1. hydroxylated wurtzite ZnO(0001), with 5.6 bridging OH per nm², surface Zn atom (bonded to 3 O, and to Cl of the adsorbate; 1.4 Å below the adsorbate-free surface's top heavy atom; Zn-O 1.95 to 1.97 Å, Zn-adsorbate Cl 2.44 Å) beside intact adsorbed HfCl4, coverage 0.92 per nm²: r2SCAN on r2SCAN+rVV10 geometries (remark: the slab has an unscreened polarization field; a bond of the surface opens) Q<sub>Bader</sub> of Zn (ground state) 1.24 e, final-state Bader charge of Zn, including the core-hole charge 1.82 e